Crystal, Space group, System, Functional, Remark, γ_surf [J/m²]
ThRhSb, F-43m, "(110) surface, 11.7 Å film", PBEsol, -, 1.28
Ga3Pt2Sc3(10-10), P-62m, d_slab = 6.1 Å, HSE12, doubtful: it includes the strain energy of another functional's geometry, 1.71
PtRuTa2(001), C2/m, d_slab = 4.8 Å, PET-OMat-S (machine-learned potential), -, 1.92
CrMoV2(110), Fm-3m, d_slab = 6.3 Å, MACE-MPA-0 (machine-learned potential), -, 2.60
Zn2CdS2Te(11-20), P3m1, d_slab = 6.1 Å, SevenNet-l3i5 (machine-learned potential), -, 0.27
HgSr2Ge(110), Fm-3m, d_slab = 5.5 Å, r2SCAN, -, 0.60
dicopper oxide(101), P4_32_12, d_slab = 3.5 Å, BEEF-vdW, doubtful: it includes the strain energy of another functional's geometry, 0.39
Cu4Co3(11-20), R3m, d_slab = 3.7 Å, PBEsol, -, 2.32